DFT results

Formula, System, Functional, Remark, Result
interfacial diffusion of O at the Mo(110)/Ru(0001) coincidence interface, "15:16 surface cells in registry, relative rotation 24.7°, ruthenium strained by 3% and 0.9%", PBEsol, "the same calculation in r2SCAN missed its lab check; an idealized interface; the path in the bulk is nearly flat, and its top is unsure", "activation energy difference relative to bulk diffusion, along the easiest direction 0.80 eV; activation energy in the easiest direction minus the bulk value, plus the segregation energy -0.23 eV"
Pd diffusion along the coincidence interface of Cu(111) with β-Si3N4(0001), "matched at 9:1 surface cells, rotated by 0°, Si3N4 strained by -0.3% and -0.3%", PBEsol, the same calculation in r2SCAN missed its lab check; an idealized interface; may depend on the cell's width, "activation energy difference relative to bulk diffusion, along the easiest direction -0.23 eV; activation energy in the easiest direction minus the bulk value, plus the segregation energy -0.36 eV"
Si self-diffusion along the Σ3 (111)[1-10] symmetric tilt grain boundary in diamond-cubic Si, charge state of the defect: 0, r²SCAN, "not checked against measurements; a filled level lies in the conduction band, so the defect's own charge may not be the cell's; not relaxed in its magnetic state", "activation energy difference relative to bulk diffusion, along the easiest direction -0.27 eV"
grain boundary diffusion of Se along the Σ5 (210)[001] symmetric tilt grain boundary in fcc Ag, -, r²SCAN, this method missed its lab check; may depend on the cell's width, "activation energy difference relative to bulk diffusion, along the easiest direction -0.46 eV; activation energy in the easiest direction minus the bulk value, plus the segregation energy -0.87 eV"
grain boundary diffusion of Re along the Σ5 (310)[001] symmetric tilt grain boundary in fcc Rh, -, PBEsol, the same calculation in r2SCAN missed its lab check; not relaxed in its magnetic state, "activation energy difference relative to bulk diffusion, along the easiest direction -3.15 eV; activation energy in the easiest direction minus the bulk value, plus the segregation energy -3.34 eV"
Cr diffusion along the (10-12)[1-210] symmetric tilt grain boundary in hcp Ru, -, PBEsol, the same calculation in r2SCAN missed its lab check; may depend on the cell's width, "activation energy difference relative to bulk diffusion, along the easiest direction -1.30 eV; activation energy in the easiest direction minus the bulk value, plus the segregation energy -1.82 eV"